Simulation summary

Compound	Symmetry	System	Method	Remark	Result
hydroxylated α-Al2O3(0001), with 15.3 bridging OH per nm²	-	ordered monolayer of the silanetriol C8H20O3Si (O-H* + R-Si(OH)3 → O-Si(OH)2R* + H2O, R = octyl), 5.11 molecules per nm², 1 per cell	r2SCAN+rVV10 on rev-vdW-DF2 geometries	not checked against measurements; the silanes aren't cross-linked	reaction energy per molecule relative to the uncoated surface and gas-phase molecules (negative = favorable) -0.61 eV
one Ir atom on free-standing monolayer 1H-TaS2 with one S vacancy in the upper face	-	where it lands from above	rev-vdW-DF2	the same calculation in r2SCAN+rVV10 missed its lab check	vertical displacement from the sheet midplane, upward positive 1.57 Å
HfO2	Pca21	interstitial H next to interstitial H, charge +1, spin 1/2, about C1 symmetry, nucleus: O with 4 Hf at 2.12 to 2.21 Å, 2.55 Å from the atom with the most spin	DFT-HSE06	this charge is never the stable one; the electron may be partly the host's own	¹⁷O HFC principal value Aii (lowest in magnitude) -11.0 MHz; oxygen-17 hyperfine interaction tensor eigenvalue with the middle absolute value -11.0 MHz; ¹⁷O HFC principal value Aii (greatest in magnitude) -23.4 MHz; core-polarisation term of the isotropic ¹⁷O HFCC 2.53 MHz
Ir(CH2CHCH2)(CO)3* + O* → Ir(CH2CHCH2)(CO)2* + CO2* on Ir(111)	-	-	harmonic transition-state theory on rev-vdW-DF2	this method missed its lab check on barriers; a bond is so stretched that an adsorbate may be little more than its pieces; a ligand is bound by another atom than usual; a lower path, on which other bonds change too, may exist; only an estimate, as no saddle converged; further bonds break past the saddle	log₁₀(k1/s⁻¹), forward step, per site with θ = 1 for each adsorbed reactant, T = 200 °C 1.1; log₁₀(k1/s⁻¹), forward step, per site with θ = 1 for each adsorbed reactant, T = 300 °C 3.1; log₁₀(k1/s⁻¹), forward step, per site with θ = 1 for each adsorbed reactant, T = 400 °C 4.6
InGaZnO4 in the amorphous phase	-	O atom (neighbours Zn at 1.88 Å (which has 3 O), Zn at 1.98 Å (4 O), Zn at 2.05 Å (4 O), Zn at 2.12 Å (4 O); 2.34 Å from the defect) at an O vacancy (charge +2; the missing O was bonded to 2 In and 2 Zn; nearest metals Zn at 2.2 Å, In at 2.3 Å, In at 2.4 Å, Zn at 2.5 Å and Zn at 3.4 Å)	DFT-r2SCAN	such values missed their lab check; a learned potential made the glass	electric quadrupole coupling constant C_Q of the O-17 nucleus 2.02 MHz; EFG asymmetry parameter η 0.63
reaction H2* → 2 H* on N-terminated ε-TaN(10-11)	-	-	optB88-vdW//rev-vdW-DF2	the same calculation in rev-vdW-DF2 missed its lab check; it probably has a faster way to split; no saddle, as the path falls straight to the products; a reactant or product has no intact minimum	maximum energy along the proposed reaction path, relative to the gas-phase reactant -0.57 eV
bare Cu(111)	-	MoOF4 adsorbed, 0.88 nm² cell	r2SCAN+rVV10	-	energy of molecular adsorption, with negative values meaning bound -1.29 eV
sixfold-coordinated site on ScF3(100)	-	reaction Sc* + 3 F* + Hacac(g) → Sc vacancy + ScF2(acac)(g) + HF(g) at a top Sc atom (originally bonded to 6 F), 1.62 nm² supercell	ωB97M-V//r2SCAN+rVV10	r2SCAN+rVV10 missed its lab check on which materials etch; includes a rearrangement of the surface; the vacancy's form may be peculiar to r2SCAN+rVV10	overall reaction energy per atom removed 3.63 eV
Mo(CO)6 adsorbed on Si-terminated t-MoSi2(112)	-	-	r2SCAN+rVV10//rev-vdW-DF2	the same calculation in rev-vdW-DF2 missed its lab check on binding energies; some starts fell apart, so it may be short-lived	adsorption free energy in the harmonic approximation at 200 °C and 10 Pa 0.78 eV; adsorption free energy in the harmonic approximation at 300 °C and 10 Pa 1.07 eV; adsorption free energy in the harmonic approximation at 400 °C and 10 Pa 1.36 eV
the aqueous cleavage of the Sb-O bond of Sb(OH)2-OSb(OH)2 (a cluster model of the native oxide of a III-V compound of Sb) by acid hydrolysis with H3O⁺	-	3 further explicit waters, etchant at 1 mol/L, associative path	ωB97M-V/C-PCM//B3LYP-D4	this method missed its lab check; probably too high, as the hydronium must stay beside the bond	ΔG of the product complex vs. separated reactants (25 °C) 21.5 kJ/mol
AlMe3 adsorbed on AlN(0001), with NH2 on three in four of the top Al atoms and NH3 on the rest	-	coverage 1.00 × 10¹⁴ cm⁻², molecular state	r2SCAN+rVV10	not checked against measurements; the slab has an unscreened polarization field	E_ads (vs. ½ Al2Me6) -0.61 eV
nitrogen vacancy near the interface of silicon (001) with Si3N4	-	layer: amorphous Si3N4, distance from interface 1: 2.4 Å, bonded atoms: 3 Si	TASK	one site in one model; includes a wider rearrangement of the stack; not converged with the cell's size; the same calculation in HSE06 missed its lab check	trap energy ET − EV for the +1/-1 transition, referenced to the Si valence band 0.48 eV
near-interface C dangling bond with three Si back-bonds at SiO2/4H-SiC(11-20)	-	0.9 Å into the 4H-SiC from interface 1	DFT-r2SCAN	one site in one model; the same calculation in HSE06 failed its lab check	thermodynamic charge-state transition energy (0/-1) measured from the valence band top of 4H-SiC 1.49 eV
cell of 16 MgO formula units in the NaCl structure with 1 Be substituting for Mg	-	Cm phase under (001) epitaxial strain to match VN	DFT (LDA)	not checked against measurements	strain energy with respect to the stress-free structure 24.1 meV per formula unit; in-plane stress (σxx + σyy)/2 (tensile positive) -9.3 GPa; biaxial misfit strain (+ tensile, − compressive) -2.45 %
wurtzite-type AlN with scandium substituted on 41.7% of the cation sites	-	Al28Sc20N48 SQS (one configuration), (0001) film strained biaxially by +3%, homogeneous +P to -P or reverse switching through the layered hexagonal structure	DFT-PBEsol	not checked against measurements	relative energy of the reversed state (initial state = 0, dopants not redistributed) -0.7 meV per formula unit
amorphous In-Ga-Zn oxide (In:Ga:Zn = 2:1:2)	-	Zn atom (bonded to 4 O; 3.08 Å from the defect) at an O vacancy (charge 0; the missing O was bonded to 1 In and 3 Zn; nearest metals Zn at 1.5 Å, Zn at 1.6 Å, In at 2.0 Å, Zn at 3.1 Å and Ga at 3.6 Å)	DFT-r2SCAN	such values missed their lab check; a learned potential made the glass	⁶⁷Zn quadrupolar coupling constant C_Q 29.7 MHz; EFG asymmetry parameter η 0.79